Task: estimate the DFT-PBEsol result for H_i^0 in GaBaNaF6 [P312] (27-atom cell).
Answer: calculated width of the largest electronic gap close to EF 3.509 eV and calculated energy of the lowest unoccupied state relative to the highest occupied state 3.509 eV